Simulation summary

tetragonal WO3 [P4/ncc], +1.5% uniaxial strain along [001], other dimensions held / TPSSh / calculated band gap 1.8 eV [experimental value: unstrained WO3 (monoclinic, P21/c): band gap 2.8 eV]
MnCd2Bi3S6 [C2/m, no. 12] / GGA-PBEsol (remark: not the ground state) / density of states within about 0.4 eV of the Fermi level 0.445 states/eV per atom / spin polarisation near the Fermi level 1.06 % / largest spin moment on one atom 2.734 μB
Ba3ZrTi2O9 [Amm2, no. 38], pressure: 3 GPa / r2SCAN-L (remark: doubtful) / hole mass (harmonic mean over directions) 1.467 m_e
In5N3As2 [C2, no. 5] / HSE / volume 20 Å³/atom
W2TiS5Te [Cm, no. 8], (001)-plane biaxial strain: -0.5% / PET-OMat-S+D3(BJ) (machine-learned potential) / volume 19 Å³/atom
Au2AlInO4 [R-3m, no. 166], using the Au2AlGaO4 cell parameters / HSE / calculated smallest direct gap 2.462 eV
Cd4SnSe5 [I-4], on the lattice of Cd4ZnSe5 / mBJ / electron effective mass 0.64 m_e
Mo2Co3Si4 [Imm2, no. 44] / GGA-PBEsol / density of states within about 0.2 eV of the Fermi level 0.777 states/eV per atom